Calculations on Ag5MnCl8 (I-4) with DFT-HSE06 yield a theoretical band-gap energy of 0.00 eV.
With DFT-r2SCAN, we obtain for tetragonal MgNi2RhC (P4/mmm, no. 123) an elastic constant C11 of 313 GPa, an elastic constant C12 of 130 GPa, an elastic constant C13 of 117 GPa, an elastic constant C33 of 395 GPa, an elastic constant C44 of 61.2 GPa and an elastic constant C66 of 58.2 GPa.
With DFT-r2SCAN, we obtain for tetragonal V2Pd9In (P4/mmm, no. 123) an average net Bader charge per V atom of 1.29 e, an average net Bader charge per Pd atom of -0.38 e and an average net Bader charge per In atom of 0.82 e.
Calculations on trigonal LaZnAlGe2 (P3m1, no. 156) with DFT-r2SCAN yield an electric field gradient V_zz at La of 1.26 ×10²¹ V/m², a (V_xx − V_yy)/V_zz at the La site of 0.00, an absolute value of the nuclear quadrupole coupling constant of lanthanum of 6.27 MHz, a La NQR frequency ν_NQR (highest line) of 1.34 MHz, an electric field gradient V_zz at Zn of 2.47 ×10²¹ V/m² and a (V_xx − V_yy)/V_zz at the Zn site of 0.00.